First-principles data

At the DFT (PBE) level, a Ga_Si center (site 3 of 3) in ZrSiC₂ in P3m1, No. 156 (1 out of 9) shows a substitution energy of 1.78 eV.
According to HSE06@PBE, an α-Ga₂O₃(0001) slab in R-3c, No. 167 (slab thickness = 9.0 Å) has an E_vac − E_VBM of 8.23 eV.
At the PET-OMat-S (machine-learned potential) level, a Ga₅As₄Sb(100) slab in Imm2, No. 44 (slab thickness = 4.1 Å) shows a surface energy σ of 0.41 J/m².
At the hybrid DFT (HSE06) level, a two-dimensional (2D) nanosheet of BiSbSeTe₂ in R3m, No. 160 (2 ML) shows a theoretical VBM–CBM gap of 0.82 eV.
At the PBE+D3(BJ) level, a two-dimensional (2D) nanosheet of NbWMo₂S₈ in Cm, No. 8 (1-layer-thick film) shows an E_f of -0.94 eV atom⁻¹.
According to DFT (PBEsol), a neutral V_N center in AlN in R-3m, No. 166 (32-atom supercell at +0.8% equibiaxial strain parallel to (111), N-rich growth conditions) has an energy of formation of 6.46 eV.
At the DFT-LDA level, a LaYSc₂O₆(010) slab in Cm, No. 8 (slab thickness = 5.1 Å) shows an average nearest-neighbor distance ⟨dNN⟩ of 2.021 Å, a vertical distance between the film's topmost and bottommost nuclei of 4.013 Å and a smallest interatomic separation of 1.842 Å.
At the PET-OMat-S (machine-learned potential) level, a Ga_Ti center in HfTiO₄ in I-4m2, No. 119 (-1.6% biaxial strain in the (001) plane, 1/5 doping) shows a substitution energy of 5.23 eV.
At the SevenNet-l3i5+D3(BJ) (machine-learned potential) level, the (10-10) surface of Al5GaN6 in P31m (4.7 Å film) shows a surface energy σ of 2.74 J/m².
At the SevenNet-l3i5 (machine-learned potential) level, Ge substituting for In (site 2 of 2) in In2GaP3 in P3m1 (1 in 8) shows a substitution energy of 0.40 eV.
At the DFT (PBEsol) level, a Zn_Co center in CoNi₂Al₃ in P-3m1, No. 164 (1 out of 6) shows a substitution energy of 1.09 eV.
At the PET-OMAD-S (machine-learned potential) level, SnP in I4mm shows a V/N of 21.6 A^3/atom.
As measured, MgO (Fm-3m) has a surface energy of 1.2 J/m² (single crystal, solid-vapour). According to LDA (VWN), a MgO(110) slab in Fm-3m, No. 225 (slab thickness = 10.5 Å) (remark: doubtful: it includes the strain energy of another functional's geometry) has a surface energy σ of 2.46 J/m².
At the hybrid DFT (HSE06) level, a Cd₃SeTe₂(11-20) slab in P3m1, No. 156 (slab thickness = 8.9 Å) shows an E_vac − E_VBM of 5.85 eV.
According to rigid-ion Morse (force field), Ca₄Ti₂SiGeO₁₂ in I4/mmm, No. 139 has a V/N of 10.7 A^3/atom.
At the DFT (r2SCAN) level, Pd₆TeSe₅ in R32, No. 155 shows a density of states within about 0.4 eV of the Fermi energy of 0.518 states/eV per atom.
At the DFT-LDA level, a B20 NiSi(001) slab in P2₁3, No. 198 (slab thickness = 4.5 Å) shows a density of states within about 0.2 eV of the Fermi energy of 0.392 states/eV per atom.
According to AM05, Ti₃GeN₄O₂ in P1, No. 1 (remark: doubtful) has a directionally averaged hole effective mass (harmonic mean) of 1.818 m0.
At the HSE06@PBE level, a two-dimensional (2D) nanosheet of MoSeTe in P-3m1, No. 164 (1-layer-thick film) (remark: doubtful) shows an electron affinity of 3.05 eV.
According to DFT (PBEsol), Hf₂TiVO₈ in C222, No. 21 has an E_f of -3.16 eV atom⁻¹.
At the PBE0@PBE level, a two-dimensional (2D) nanosheet of InSe shows an E_vac − E_VBM of 6.81 eV.
According to SevenNet-l3i5 (machine-learned potential), a Sb_Ge center in Si₄GeSn₃ in Cm, No. 8 (1 out of 4) has a substitution energy of 0.57 eV.
At the DFT (PBEsol) level, a neutral V_Se center in a sheet of GaSe (36-site supercell) shows an E_vac − E_VBM of 5.52 eV.
At the DFT-LDA level, a neutral V_In center in ScInAl₂O₆ in R3, No. 146 (vs. pure elements, 40 atoms/cell) (remark: doubtful: it includes the strain energy of another functional's geometry) shows an energy of formation of 8.73 eV.